Computed values

crystal  system  method  remark  result
Mn in place of one Cu atom 2.1 Å below the Cu(111) surface  -  BEEF-vdW on rescaled rev-vdW-DF2 geometries  the same calculation in rev-vdW-DF2 missed its lab check on pure metals  substitution energy (Mn taken from a free Mn atom, Cu returned to solid Cu) -2.95 eV; segregation energy (from the like site 4.1 Å deep, negative if this site is favored) 0.03 eV
B-doped Mo(100) (one substitutional dopant, site 3.0 Å below the surface)  -  BEEF-vdW on rescaled rev-vdW-DF2 geometries  the same calculation in rev-vdW-DF2 missed its lab check on pure metals  substitution energy (B taken from gaseous BH3 minus 3/2 H2, Mo returned to solid Mo) 0.82 eV; segregation energy (from the like site 4.6 Å deep, negative if this site is favored) -0.63 eV
As occupying a single Si vacancy 2.6 Å below the MnP-type RhSi(011) surface with Si termination  c > a > b cell setting  BEEF-vdW on rescaled rev-vdW-DF2 geometries  the same calculation in rev-vdW-DF2 missed its lab check on pure metals  substitution energy (As taken from gaseous AsH3 minus 3/2 H2, Si returned to solid Si) 0.21 eV; segregation energy (from the like site 4.2 Å deep, negative if this site is favored) 0.16 eV
As_Al in NiAl(110) (top surface layer, Al/Ni-terminated)  -  RPBE on rescaled rev-vdW-DF2 geometries  the same calculation in rev-vdW-DF2 missed its lab check on pure metals  substitution energy (As taken from gaseous AsH3 minus 3/2 H2, Al returned to solid Al) -0.16 eV; segregation energy (from the like site 4.2 Å deep, negative if this site is favored) -1.50 eV
Cl-doped Ru(10-11) (one substitutional dopant, site 4.4 Å below the surface)  -  RPBE on rescaled rev-vdW-DF2 geometries  the same calculation in rev-vdW-DF2 missed its lab check on pure metals  substitution energy (Cl taken from gaseous HCl minus ½ H2, Ru returned to solid Ru) 4.87 eV
B-for-Ta substitution in amorphous Ru50Ta50  site average  RPBE on r2SCAN geometries  not checked against measurements; a learned potential made the glass; only 2 sites gave a value  substitution energy (against bulk B and bulk Ta) 1.09 eV
Sn in place of one Al atom 4.0 Å below the Al-terminated Al3Ta(110) surface  -  r2SCAN+rVV10 on rescaled rev-vdW-DF2 geometries  the same calculation in rev-vdW-DF2 missed its lab check on pure metals  substitution energy (Sn taken from solid α-Sn, Al returned to solid Al) 1.43 eV
Si-terminated NiSi2(111) surface with one Si atom at 3.0 Å depth replaced by Nb  -  BEEF-vdW on rescaled rev-vdW-DF2 geometries  the same calculation in rev-vdW-DF2 missed its lab check on pure metals  substitution energy (Nb taken from solid Nb, Si returned to solid Si) 0.44 eV; segregation energy (from the like site 4.6 Å deep, negative if this site is favored) -0.22 eV